Calculated properties

- hexagonal CaPtAl (10$\bar{1}$0) surface (#189), 11.8 Å slab: MS1 (remark: doubtful) electronic DOS in a window of about ±0.2 eV centered on the Fermi energy 0.486 states/eV per atom
- EuHg3 (P63/mmc), (0001) surface, 10.1 Å film: PBEsol (remark: not the ground state) surface energy γ 0.6 J/m^2
- orthorhombic MgY$_3$Ir$_2$RhZn$_2$ (010) surface (#38), 12.3 Å slab: HSE06 calculated VBM–CBM gap 0.0 eV
- orthorhombic AgCu$_7$ (#65), neutral vacancy on the silver sublattice, simulation box of 32 atoms: HISS electronic DOS in a window of about ±0.4 eV centered on the Fermi energy 0.215 states/eV per atom
- AgNO3 (R-3c), Hg substituting for Ag, 1 in 6: PBE0 (remark: doubtful) calculated largest E$_g$ near the Fermi energy 1.727 eV
- Ca2Zn4GeSi3 (C222), Ga substituting for Si (5-fold site), 1 in 9: PET-OMat-S (machine-learned potential) substitution energy E$_{sub}$ 0.0 eV
- triclinic Ga$_2$Al$_5$P$_4$As$_3$ (#1), neutral vacancy on the aluminum sublattice (site 5 of 5), vs. pure elements, 28 atoms/cell: vdW-DF2 (remark: doubtful: it includes the strain energy of another functional's geometry) formation energy 4.5 eV
- HfNiGe (Pnma), (010) surface, 7.7 Å film: LDA calculated VBM–CBM gap 0.0 eV
- hexagonal KHBr$_2$ (11$\bar{2}$0) surface (#194), 10.2 Å slab: HSEsol ionisation energy 7.3 eV
- orthorhombic La$_2$NiS (#63), neutral sulfur self-interstitial, simulation box of 32 atoms: HSE06 electronic DOS in a window of about ±0.4 eV centered on the Fermi energy 0.511 states/eV per atom
- LaRuIrP2 (P4/nmm), (100) surface, 4.2 Å film: PBEsol work function Φ 3.8 eV
- Fe4OF7 (Imm2), Os substituting for Fe (site 1 of 3), 1 in 12: r2SCAN (remark: doubtful: the moment doesn't fit the electron count, so bands are partly filled on this k-mesh) calculated energy of the lowest unoccupied state relative to the highest occupied state 0.000 eV
- trigonal SbTeBr (#156), atomically thin sheet, 5-layer: LDA (remark: doubtful) work function Φ 6.2 eV
- Ta2WCu, (110) film, about 9 Å thick, with Rh for the outermost Cu: LDA work function Φ 4.7 eV
- K2HSBr (P21/m): r2SCAN electron band mass 0.41 m_0
- tetragonal Ta$_3$Mo (#139), neutral vacancy on the tantalum sublattice (site 3 of 3), simulation box of 32 atoms: TM electronic DOS in a window of about ±0.4 eV centered on the Fermi energy 1.074 states/eV per atom
- MgHfZrAg (P4mm), (110) surface, 11.1 Å film: MACE-MPA-0 (machine-learned potential) surface energy γ 1.3 J/m^2
- rhombohedral In$_2$Ga$_2$N$_3$As (#160): r2SCAN+D3(BJ)-ATM electronic DOS in a window of about ±0.2 eV centered on the Fermi energy 0.063 states/eV per atom
- cubic Ba$_2$Ir$_3$O$_9$ (#197): PBEsol electronic DOS in a window of about ±0.4 eV centered on the Fermi energy 0.540 states/eV per atom
- orthorhombic Sc$_6$MnGa$_5$ (#71): r2SCAN a 4.683 Å, b 6.588 Å, c lattice constant 14.00 Å, theoretical density 5.177 g/cm³, mean distance to the closest neighbouring atom 2.808 Å, smallest interatomic separation 2.781 Å
- orthorhombic RbC (010) surface (#62), 7.0 Å slab: HISS+SOC calculated E$_g$ (direct) 3.525 eV
- YFe$_4$Sn$_6$, thin (001)-oriented layer, ca. 9 Å thick, in the ordered crystal's own setting, outermost Sn sites occupied by Ge: PBEsol electronic DOS in a window of about ±0.2 eV centered on the Fermi energy 0.793 states/eV per atom, near-E$_F$ spin polarization -30.11 %, largest local magnetic moment (spin contribution) 1.746 Bohr magnetons
- LaAgZn2 (Fm-3m): PBEsol V/N 20 Å³ per atom
- tetragonal VNbW$_2$O$_{10}$ (#99), neutral vanadium on the tungsten site, simulation box of 28 atoms: r2SCAN average displacement of first-nearest-neighbor atoms away from the defect site -0.041 Å, largest atomic shift in the host crystal 0.110 Å